- O4 Sc1 Y1 (Cm), -1% biaxial strain in the (001) plane: DD-r2SCANH theoretical bandgap energy 6.25 eV
- monoclinic ferrocene (C$_{10}$H$_{10}$Fe), at 3 GPa: HSE06+D3 m$_{e}$* 2.95 m₀
- Nb1 Pt3 (I4/mmm), +2.4% biaxial strain in the (001) plane: DFT-r2SCAN average band velocity magnitude at E$_{F}$ 4.769 10⁵ m/s, strain energy E$_{s}$ 17.62 meV per atom, average in-plane stress (σ$_{xx}$ + σ$_{yy}$)/2 (tensile > 0) 7.645 GPa
- tristrontium aluminate (I4/mmm), +2.4% biaxial strain in the (100) plane, other dimensions held: DFT-r2SCAN average nearest-neighbor distance ⟨d$_{NN}$⟩ 2.073 Å, shortest Al–neighbor distance in the first coordination shell 1.808 Å, longest Al–neighbour distance in the first coordination sphere 1.953 Å